{"compound": "Ga₃In₃STe₅", "space_group": "Cm", "system": "2D sheet, 1L nanosheet", "method": "HSE06+D3(BJ)", "calculated smallest direct gap [eV]": 1.871, "hole mass (harmonic mean over directions) [m_e]": 0.440}